| Formula | Space group | Functional | Remark | Mixing energy relative to KF and LiF in the Fm$\bar{3}$m structure [meV/atom] |
|---|---|---|---|---|
| F$_2$KLi | C2/m | DFT-HSE06 | doubtful: the cell and its end members may not have kept one structure | 92.14 |